With r2SCAN+rVV10, we obtain for amorphous Al2O3 with F (rearranged, 1.8 HF adsorbed per nm²) (surface unit cell of 1.11 nm²) (remark: a rebuilt layer, which a real surface needn't reach; from a provisional projection; one patch of a glass that a learned potential made) a H-O ICOHP (avg.), added H attached to 1 O of -9.23 eV and a mean hydrogen–oxygen bond order (ICOBI) for added hydrogen bound to 1 O of 0.74. With HSE06 on r2SCAN geometries, we obtain for an H atom (of a hydroxyl; nearest O at 0.993 and 1.74 Å; its O has In at 2.27 Å (which has 4 O), In at 2.32 Å (5 O), In at 2.34 Å (5 O)) at interstitial H (charge -1; as a hydroxyl; nearest metals In at 2.6 Å, In at 2.7 Å, In at 2.8 Å, In at 2.8 Å and In at 3.1 Å) in In2O3 with an amorphous structure (remark: such values missed their lab check, which had only other elements; a learned potential made the glass; it may ionize in a larger cell; metals trap two of the electrons, and in HSE06 such forms are almost never as stable as charge +1; includes a lasting rearrangement of the glass) a C_Q(²H) of 0.213 MHz and a quadrupole asymmetry parameter η of 0.04. Calculations on a Ga atom (neighbours O at 1.87, 2.00, 2.05 and 2.06 Å; H at 1.52 Å; nearest metal Ga at 3.03 Å; 1.52 Å from the defect) at an O vacancy holding one H (charge -1; as H on metal; the missing O was bonded to 3 Ga; nearest metals Ga at 1.1 Å, Ga at 1.6 Å, Ga at 2.5 Å, Ga at 3.1 Å and Ga at 3.4 Å) in Ga2O3 with an amorphous structure with LAK ΔSCF on r2SCAN geometries (remark: not checked against measurements; a learned potential made the glass; metals trap two of the electrons, and in HSE06 such forms are almost never as stable as charge +1; without the cell's charged background, about 0.2 eV higher per unit of positive charge) yield a ΔEB(Ga 2p) with respect to the pristine-film Ga average of -0.48 eV. With r2SCAN+rVV10, we obtain for the reaction O-H* + HfCp(NMe2)3 → O-Hf(C5H5)(NMe2)2* + HNMe2 (first ligand exchange) on hydroxylated monoclinic ZrO2(001), with 7.5 bridging OH per nm² (1.07 nm² surface cell) (remark: not checked against measurements) a ΔE from infinitely separated reactants to infinitely separated products of -1.86 eV, an E_rxn at the preferred site among those considered (non-interacting reactants to non-interacting products) of -2.31 eV and a pre-desorption reaction energy E_rxn (vs. separated reactants) of -1.63 eV. Calculations on disorder due to antisite defects in niobium disilicide in P6_222 (long-range order parameter S = 0.90, with 1 fully ordered and 0 fully disordered) with LDA on PBEsol geometries yield a DOS at EF of 0.38 states/(eV atom) and a per-atom energy increase over the pristine crystal of 0.130 eV/atom. With rev-vdW-DF2, we obtain for the reaction AlH(CH3)2Cl* → AlH(CH3)Cl* + CH3* on Al/Ir-terminated IrAl(110) (remark: this method missed its lab check; a bond is so stretched that an adsorbate may be little more than its pieces; the barrier may be far too high, as the path may not begin at the reactant's lowest pose; no saddle, as the path falls straight to the products) a peak energy of the proposed reaction pathway with respect to the adsorbed reactant of 0.20 eV. Calculations on wurtzite-structure ZnO (film orientation (0001), biaxial strain ε = +2%) with r2SCAN+rVV10 yield a cell volume divided by the number of cation sites of 23.82 Å³, a ratio of the c to the a lattice parameter of 1.545, a mean wurtzite internal parameter u of 0.3909 and a σ∥ (mean in-plane stress, tensile positive) of 4.2 GPa. With rev-vdW-DF2, we obtain for MoOF2(ads) on O-precovered Mo(110) with an O areal density of 10.7 × 10^14 cm⁻² (1.12 nm² surface supercell) (remark: the layer rearranges into a higher form than its reference, and a lower one may exist; an adsorbed state may be short-lived; the layer has a lower arrangement that the search missed) a shortest bond from adsorbate Mo to surface Mo of 2.45 Å, a shortest F–Mo bond length between adsorbate and surface of 2.21 Å, a shortest O–Mo bond length between adsorbate and surface of 2.12 Å, a longest Mo–F bond in the adsorbed species of 1.99 Å and a Mo–O bond length in the adsorbate of 1.86 Å. Calculations on an In atom (bonded to 6 O at 2.10 to 2.63 Å) in amorphous In-Zn-O with In:Zn = 1:3 (pristine, quenched model 3) with r2SCAN with semicore states (remark: such values missed their lab check, which had only other elements; a learned potential made the glass) yield a nuclear quadrupole interaction constant C_Q(¹¹⁵In) of 256 MHz. Calculations on the gas-phase dissociative ionization e⁻ + PtCl2(CO) → PtCl(CO) + Cl⁺ + 2 e⁻ with B2GP-PLYP-D3(BJ)//ωB97X-D3(BJ) (remark: not checked against measurements) yield a 0 K thermochemical limit for the reaction of 15.42 eV. Calculations on the gas-phase dissociative electron attachment e⁻ + nPrSH → C2H5 + CH2SH⁻ (parent molecule: 1-propanethiol) with CCSD(T)//ωB97X-D3(BJ) (remark: not checked against measurements) yield a 0 K thermochemical limit for the reaction of 2.95 eV. With transition-state theory with Eckart tunneling on r2SCAN-D4//ωB97X-D3(BJ), we obtain for the gas-phase reaction HN(CH3)2 + cyclo[NHSiH2NHSiH2] → CH3N(CH3)SiH2NHSiH2NH2 (second reactant: a molecular model of a silazane ring of two Si; surface modeled: silicon nitride) (remark: not checked against measurements; a structure keeps a stray imaginary mode) a base-10 logarithm of the limiting high-pressure rate constant k∞ in cm³ molecule⁻¹ s⁻¹ at 100 °C of -18.2, a base-10 logarithm of the limiting high-pressure rate constant k∞ in cm³ molecule⁻¹ s⁻¹ at 200 °C of -17.4, a base-10 logarithm of the limiting high-pressure rate constant k∞ in cm³ molecule⁻¹ s⁻¹ at 300 °C of -16.9 and a base-10 logarithm of the limiting high-pressure rate constant k∞ in cm³ molecule⁻¹ s⁻¹ at 400 °C of -16.5. Calculations on a single gas-phase pair of neutral Fe and I atoms (lowest-energy electronic state found) with scalar-relativistic r2SCAN yield a HOMO energy at 1.3 Å of -5.10 eV, a HOMO energy at 1.4 Å of -5.34 eV, a HOMO energy at 1.5 Å of -4.85 eV, a HOMO energy at 1.6 Å of -4.56 eV, a HOMO energy at 1.8 Å of -4.28 eV and a HOMO energy at 2 Å of -4.21 eV. With r2SCAN+rVV10, we obtain for vacancy-compensated Ti-doped Al0.67Sc0.33N in the layered hexagonal phase, kept flat, with 12.5% Ti and 4.17% vacancies per cation site (stress-free, Al24Sc16Ti6N48 SQS supercell, one configuration) (remark: not checked against measurements) a lattice parameter a of 3.467 Å and a lattice constant c of 4.286 Å. Calculations on Ba on the Ge site in zinc blende GeSi with DD-RSH-CAM (remark: a further charge may be stable) yield a most positive stable charge state of 0.00 e. With optB88-vdW//rev-vdW-DF2, we obtain for Si3H8* → SiH3SiH2* + SiH3* on Si-terminated tetragonal WSi2(112) (remark: the same calculation in rev-vdW-DF2 missed its lab check) an Ea from the adsorbed reactant of 0.62 eV and an apparent activation barrier, referenced to the gas-phase reactant of -0.02 eV. Calculations on a pseudomorphic Cu overlayer on TiN(111) with a complete O layer occupying the next N lattice sites (1 atomic layer) with r2SCAN+rVV10 (remark: an idealized termination) yield a workfunction of 5.12 eV, a shortest distance between the first layer and substrate O atoms of 1.97 Å, a net atomic charge from Bader analysis, per first-layer atom of 0.22 e, an unsigned Hirshfeld spin moment per atom in the outermost layer of 0.00 μ_B and a surface-layer d-band centre with respect to the Fermi level of -1.76 eV. Calculations on a Ga atom (bonded to 4 O; 3.49 Å from the defect) at interstitial H (charge -1; as a hydroxyl; nearest metals Ga at 2.4 Å, Zn at 2.5 Å, Zn at 2.5 Å, Zn at 2.6 Å and Zn at 3.0 Å) in amorphous Ga-Zn oxide (Ga:Zn = 1:2) with r2SCAN meta-GGA (remark: such values missed their lab check; a learned potential made the glass; it may ionize in a larger cell; metals trap two of the electrons, and in HSE06 such forms are almost never as stable as charge +1) yield a ⁷¹Ga QCC (C_Q) of 24.7 MHz and a quadrupole asymmetry parameter η of 0.51. With HSE06 on r2SCAN geometries, we obtain for an In atom (bonded to 5 O; to 6 O without the defect; 2.20 Å from the defect) at an O vacancy (charge +2; the missing O was bonded to 1 In, 1 Ga and 1 Zn; nearest metals In at 2.2 Å, Ga at 2.4 Å, Zn at 2.7 Å, Zn at 2.8 Å and In at 3.2 Å) in amorphous InGaZnO4 (remark: such values missed their lab check, which had only other elements; a learned potential made the glass) a nuclear quadrupole interaction constant C_Q(¹¹⁵In) of 202 MHz. With HSE06 hybrid DFT, we obtain for Mn on the La site in hexagonal lanthanum(III) oxide in P-3m1 (spin magnetic moments of 3 and 4 μB in charge states +1 and 0, respectively, metastable in charge state 0) (remark: one charge is never the lowest (negative U); the host also self-traps holes; such energies were too low in their lab check) a vertical transition energy for radiative hole capture, initial charge state 0 of 0.21 eV and a vertical photoionization energy for hole emission from charge state +1 of 3.33 eV. Calculations on the reaction Rh(acac)2* → Rh(acac)* + acac* on Si-terminated MnP-type RhSi(011) (axes b < a < c) (acac: acetylacetonate) with rev-vdW-DF2 yield a length of the breaking Rh-O bond in the transition state of 3.06 Å, a magnitude of the TS imaginary frequency with the slab atoms held fixed of 72 cm^-1, a net adsorbate charge at the transition state from Bader analysis of -2.01 e and a zero-point energy correction to the forward activation energy of 0.00 eV. Calculations on an ordered monolayer of the silanetriol C11H26O4Si (O-H* + R-Si(OH)3 → O-Si(OH)2R* + H2O, R = 11-hydroxyundecyl) on (101) surface of α-cristobalite SiO2 with a single-silanol density of 4.9 nm⁻² (molecules packed at 2.45 per nm², 1 to a cell) with BEEF-vdW on rev-vdW-DF2 geometries (remark: not checked against measurements; the silanes aren't cross-linked) yield a ΔE_rxn per molecule (vs uncoated surface + gas, negative if favourable) of -1.45 eV. With PBE0-D3(BJ) on r2SCAN+rVV10 geometries, we obtain for the reaction Si-O + H2 → Si-H + H-O of one molecule with one Si-O bond in OSG network (SiCOH) of composition Si27C18O45H54 with 1.5 silicon atoms per CH3 group (attack on Si bonded to 3 O and 1 C, cleaving one 1.63 Å bond to O that bridges 2 Si at 134°, site chosen for low TS energy) (remark: the same calculation in r2SCAN+rVV10 missed its lab check on reaction energies; the glass is a bond-switching model) an energy of the product minus that of the free molecule plus the empty glass of 1.10 eV. With transition-state theory on r2SCAN+rVV10, we obtain for the reaction Ru(chd)(CO)3 → C9H7O3Ru* + H* (by C-H scission, on the surface's metal atoms; Ru(chd)(CO)3 = tricarbonyl(1,3-cyclohexadiene)ruthenium) at a full inhibitor layer of butanethiol (bound by BuSH → C4H9S* + ½ H2; 5.6 per nm²), less one molecule per cell, on bare TiN(100) (1.78 nm² cell, gas at 10 Pa) (remark: not checked against measurements; from a constrained structure, not a true saddle; the final products' energy is unknown; the reference layer relaxed to a lower form; with estimated vibrations) a log10 of the site-normalised net rate (s⁻¹) at 150 °C, parallel reactions not considered of -33.1, a log10 of the site-normalised net rate (s⁻¹) at 250 °C, parallel reactions not considered of -27.1 and a log10 of the site-normalised net rate (s⁻¹) at 350 °C, parallel reactions not considered of -23.1. With ωB97M-V/SMD//B3LYP-D4, we obtain for TS1 of Si-N scission by H3PO4(aq) (silicon nitride modeled as the cluster Si(NH2)2F-NHSiH3) (no further explicit waters, etchant at 1 mol/L, associative path; at this point: Si-O forms) a Wiberg bond index (WBI) for the Si-N bond to the departing group of 0.84, a net atomic charge of the silicon centre from intrinsic atomic orbitals of 1.89 e, an IAO charge on the leaving N of -1.20 e and a Wiberg bond order of the Si–O bond being formed of 0.06. With r2SCAN+rVV10, we obtain for an N atom (in C2H6N; bonded to 2 C, and to 2 W of the surface) of the adsorbed product of the step SiMe3* → SiMe2* + Me* (earlier: SiMe3(NMe2) dissociates at its bond to NMe2) on bare W(110) (coverage 0.88 per nm²) (remark: the product may have lower forms) a N–C bond length of 1.47 Å, an interatomic distance of the N-W bond (adsorbate to substrate) of 2.21 Å and a perpendicular height above the outermost heavy atom of the adsorbate-free substrate of 1.8 Å. Calculations on gaseous LaFCl2 (name: dichlorofluorolanthanum) with ωB97M-V//ωB97X-D3(BJ) yield a contribution of lanthanum 6s atomic orbitals to the molecular orbital holding the excess electron in the relaxed anion of 46 %, a contribution of lanthanum 5d atomic orbitals to the molecular orbital holding the excess electron in the relaxed anion of 35 %, a portion of the geometry-optimised anion's extra-electron orbital falling outside the shells occupied in the free atoms of 18 % and an rms radius of the added electron's orbital at the anion equilibrium geometry of 2.5 Å. With r2SCAN meta-GGA, we obtain for vacancy-compensated Lu-doped Hf0.5Zr0.5O2 (monoclinic, P21/c) with 18.8% Lu on cation sites and 4.69% vacancies on O sites (stress-free, Hf13Zr13Lu6O61 SQS supercell, one configuration) a mean static k value at fixed strain of 18.1, a minimum principal value of the static relative permittivity tensor at fixed strain of 16.1, a middle eigenvalue of the static dielectric tensor at fixed strain of 18.4 and a largest principal static dielectric constant at fixed strain of 19.9. Calculations on Pb on the Mg site in magnesium monoxide (electrically neutral) with PBEsol (partly with r2SCAN force constants) + T-matrix and Boltzmann transport (remark: the same calculation in r2SCAN missed its lab check) yield a lattice thermal conductivity (LTC) with 1 × 10^17 defects/cm^3 at T = 300 K of 54.1 W/(m·K), a phonon thermal conductivity at 300 K and a defect density of 1 × 10¹⁸ cm⁻³ of 53.5 W/(m·K), a lattice thermal conductivity at 300 K for a defect concentration of 1 × 10¹⁹ cm⁻³ of 49.5 W/(m·K), a lattice thermal conductivity (LTC) with 1 × 10^20 defects/cm^3 at T = 300 K of 34.0 W/(m·K) and a phonon heat conductivity for 1 × 10²¹ defects per cubic centimeter at 300 K of 11.7 W/(m·K). Calculations on an ordered monolayer of the carboxylic acid C19H38O2 (R-COOH → RCOO* + H*, R = octadecyl, H* on a surface anion) on WO3(001) (monoclinic, clean surface) (molecules packed at 3.69 per nm², 2 to a cell) with BEEF-vdW on rev-vdW-DF2 geometries (remark: this kind of calculation missed its lab check; such changes were mostly too negative; protons moved, so the layer isn't quite the equation's product) yield a work function change upon coating (vacuum level shift, no band bending) of -1.90 eV. With HSE06 (relaxed in HSE06), we obtain for interstitial Cl in amorphous In-Ga-Zn oxide (In:Ga:Zn = 5:1:6) (at a site where it rests at charge -1 as a chloride ion, with Cl bonded to Zn at 2.32 Å, Zn at 2.38 Å, In at 2.97 Å, Fermi level at the conduction band minimum, against ½Cl2) (remark: a learned potential made the glass; not checked against measurements; one site in one model) a defect formation energy E^f[X^q] for q = -1 of -0.53 eV. With r2SCAN with HSE06 band edges, we obtain for Ga on Si's site in GeSi3 in P-4m2 (an ordered alloy, on the 2g site with 2 Si + 2 Ge neighbours at a mean 2.38 Å, in the growth that favours it most, with chemical potentials relative to the elements of 0 eV for Ga and 0 eV for Si) (remark: not checked against measurements) an E_form at the VBM (q = -1) of 0.81 eV and a defect formation energy with EF halfway between the VBM and CBM of 0.34 eV.